First-principles data

Formula	Space group	Theory	Conduction-band effective mass [mₑ]
SrAg(HF2)F4	P-1, no. 2	r2SCAN	7.00
KPbPtBr6	P1, no. 1	r²SCAN+rVV10	1.20
TlCdMnCl5	C2/c	r²SCAN+U+rVV10	1.80
Na4PaU3N8	R-3m, no. 166	r2SCAN	5.60
TmInSnBr6	P312, no. 149	r²SCAN+rVV10	1.20
Fr2V3O8	P4bm, no. 100	r²SCAN+U	10.00
RaN	C2/m, no. 12	r²SCAN+rVV10	0.76
Rb3TlNp2Se6	C2/m, no. 12	r²SCAN+rVV10	14.00
Ca2(O2)Br2	C2/m, no. 12	r²SCAN+rVV10	1.40
SrAg2Se2	R-3m, no. 166	r2SCAN	0.12
CsK2MgBr5	Immm	r²SCAN+rVV10	0.38
Cu(SO4)2	C2/m, no. 12	r²SCAN+rVV10	25.00
Zn2V4O9	P-1, no. 2	r²SCAN+U	6.60
La9In5S21	R3, no. 146	r2SCAN	2.70
C2H16N2Na4O16P4Zn	P-1, no. 2	r²SCAN+rVV10	0.61
CsRb2Np3S8	R3m, no. 160	r²SCAN+rVV10	6.00
monoclinic LiYO2	-	r2SCAN	0.50
CuAuF4	P-1, no. 2	r2SCAN	3.90
MnSnBr4	C2/m, no. 12	r²SCAN+U+rVV10	0.63
SrZnOTe	P212121, no. 19	r2SCAN	0.25
tin(II) selenide (SnSe)	Cmcm, no. 63	r²SCAN+rVV10	0.40
Ca(NH3)(H5BN)2	P21/c	r²SCAN+rVV10	1.50
Cs2PtI2Br4	I4/mmm, no. 139	r²SCAN+rVV10	0.43
KSc2F7	Cmmm, no. 65	r2SCAN	2.70